Calculated properties

## adsorbate-free Ru(0001), S atom (bonded to 2 O, and to Ru of the surface) of intact adsorbed SO2, coverage 0.99 per nm²
RPBE ΔSCF on r²SCAN+rVV10 geometries results
core-level S 2p3/2 binding energy (from the Fermi level, calibrated to one measured line): 164.25 eV

## bare NiAl(110), S atom (bonded to 2 Ni and 2 Al of the surface) of reacted COS (split into CO (on Ni) and S (on Al and Ni)), coverage 1.08 per nm²
RPBE ΔSCF on r²SCAN+rVV10 geometries results
remark: its lab check passed, but had no case like this; other products may be lower
core-level S 2p3/2 binding energy (from the Fermi level, calibrated to one measured line): 161.53 eV

## amorphous HfO2 with 6.7 OH groups/nm², S atom (bonded to H and C, and to Hf of the surface) of intact adsorbed BuSH, coverage 0.84 per nm²
HSE06 ΔSCF on r²SCAN+rVV10 geometries results
remark: its lab check passed, but had no case like this; one small patch, and a learned potential made the glass
core-level S 2p3/2 binding energy (from the vacuum level of the adsorbate-free surface, calibrated to one measured line): 168.25 eV

## adsorbate-free Mo(110), S atom (bonded to H and C, and to 2 Mo of the surface) of intact adsorbed EtSH, coverage 0.89 per nm²
r²SCAN ΔSCF on r²SCAN+rVV10 geometries results
remark: its lab check passed, but had no case like this; at best metastable, as a reacted form is lower
core-level S 2p3/2 binding energy (from the Fermi level, calibrated to one measured line): 164.02 eV

## adsorbate-free Co(0001), S atom (in C4H4S; bonded to C, and to 2 Co of the surface) of reacted thiophene (rearranged), coverage 1.19 per nm²
PBEsol ΔSCF on r²SCAN+rVV10 geometries results
remark: its lab check passed, but had no case like this; other products may be lower
core-level S 2p3/2 binding energy (from the Fermi level, calibrated to one measured line): 162.38 eV

## clean C54-TiSi2(001) slab, S atom (bonded to 2 H, and to Ti of the surface) of intact adsorbed H2S, coverage 0.64 per nm²
PBEsol ΔSCF on r²SCAN+rVV10 geometries results
remark: its lab check passed, but had no case like this; the thin slab distorts; the surface is metastable, as it has a lower form; at best metastable, as a reacted form is lower
core-level S 2p3/2 binding energy (from the Fermi level, calibrated to one measured line): 164.23 eV

## zinc-blende ZnS(110), with one H2S for each top Zn, a third of them split into SH and H, surface S atom (bonded to 2 H and Zn; donating 2 H bonds to S; 0.1 Å below the surface's top heavy atom; one of 4 alike)
PBEsol ΔSCF on r²SCAN+rVV10 geometries results
remark: its lab check passed, but had no case like this; the surface is metastable, as it has a lower form
core-level S 2p3/2 binding energy (from the vacuum level, calibrated to one measured line): 168.37 eV
core-level S 2p3/2 binding-energy shift (relative to the substrate's own line): 1.90 eV

## clean (010) face of orthorhombic NiSi (Pnma, shortest axis b), S atom (in CH3S; bonded to C, and to 2 Si of the surface) of reacted MeSH (split into CH3S (on Si) and H (on Si)), coverage 0.89 per nm²
PBEsol ΔSCF on r²SCAN+rVV10 geometries results
remark: its lab check passed, but had no case like this; the thin slab distorts; the surface is metastable, as it has a lower form; other products may be lower
core-level S 2p3/2 binding energy (from the Fermi level, calibrated to one measured line): 162.90 eV

## bare β-Ga2O3 (010) surface, S atom (in C2H5S; bonded to C, and to 2 Ga of the surface) of reacted EtSH (split into C2H5S (on Ga) and H (on O)), coverage 0.73 per nm²
HSE06 ΔSCF on r²SCAN+rVV10 geometries results
remark: its lab check passed, but had no case like this; the surface is metastable, as it has a lower form; other products may be lower
core-level S 2p3/2 binding energy (from the vacuum level of the adsorbate-free surface, calibrated to one measured line): 168.67 eV

## monoclinic ZrO2(-111) hydroxylated to 4.5 bridged OH groups/nm², S atom (in C6H5S; bonded to C, and to Zr of the surface; accepting an H bond from O) of reacted PhSH (split into C6H5S (on Zr) and H (on O)), coverage 0.75 per nm²
PBEsol ΔSCF on r²SCAN+rVV10 geometries results
remark: its lab check passed, but had no case like this; other products may be lower
core-level S 2p3/2 binding energy (from the vacuum level of the adsorbate-free surface, calibrated to one measured line): 166.23 eV

## adsorbate-free W(110), S atom (in CH3S; bonded to C, and to 3 W of the surface) of reacted MeSH (split into CH3S (on W) and H (on W)), coverage 0.88 per nm²
RPBE ΔSCF on r²SCAN+rVV10 geometries results
remark: its lab check passed, but had no case like this; other products may be lower
core-level S 2p3/2 binding energy (from the Fermi level, calibrated to one measured line): 163.07 eV

## NH2/NH-terminated a-Si3N4 (4.3 NH2 nm⁻², 4.3 NH nm⁻²), S atom (in CH3O3S; bonded to 3 O and C) of reacted MeSO3H (split into CH3O3S (on Si) and H (on N)), coverage 0.86 per nm²
HSE06 ΔSCF on r²SCAN+rVV10 geometries results
remark: its lab check passed, but had no case like this; one small patch, and a learned potential made the glass; the surface is metastable, as it has a lower form; other products may be lower
core-level S 2p3/2 binding energy (from the vacuum level of the adsorbate-free surface, calibrated to one measured line): 173.43 eV

## hydroxylated α-Al2O3(0001) surface with 15.3 bridging OH groups per nm², S atom (in CH3O3S, which has no bond to the surface; bonded to 3 O and C; accepting an H bond from O) of reacted MeSO3H (split into CH3O3S (with no bond to the surface) and H (on O)), coverage 0.73 per nm²
r²SCAN ΔSCF on r²SCAN+rVV10 geometries results
remark: its lab check passed, but had no case like this; other products may be lower
core-level S 2p3/2 binding energy (from the vacuum level of the adsorbate-free surface, calibrated to one measured line): 172.37 eV

## hydroxylated MgO(111) (13.1 bridging OH/nm²), S atom (in C2H5S, which has no bond to the surface; bonded to C) of the adsorbed product of the step OH* + EtSH → SEt* + H2O, coverage 1.09 per nm²
r²SCAN ΔSCF on r²SCAN+rVV10 geometries results
remark: its lab check passed, but had no case like this; the product may have lower forms
core-level S 2p3/2 binding energy (from the vacuum level of the adsorbate-free surface, calibrated to one measured line): 164.04 eV

## adsorbate-free Cu(111), S atom (bonded to 3 Cu of the surface) of reacted COS (split into CO (on Cu) and S (on Cu)), coverage 1.14 per nm²
RPBE ΔSCF on r²SCAN+rVV10 geometries results
remark: its lab check passed, but had no case like this; other products may be lower
core-level S 2p3/2 binding energy (from the Fermi level, calibrated to one measured line): 160.73 eV

## silicon (100) surface (2×1) whose dimers each carry one hydrogen atom and one OH group, with all the groups on the same side of the row, S atom (in F4S, which has no bond to the surface; bonded to 4 F) of reacted SF6 (split into F4S (with no bond to the surface) and 2 × F (on Si)), coverage 0.85 per nm²
PBEsol ΔSCF on r²SCAN+rVV10 geometries results
remark: its lab check passed, but had no case like this; other products may be lower; less sure, as electrons probably drifted into a level that the hole pulls down; a charge-transfer final state, so the main line may lie higher
core-level S 2p3/2 binding energy (from the vacuum level of the adsorbate-free surface, calibrated to one measured line): 173.32 eV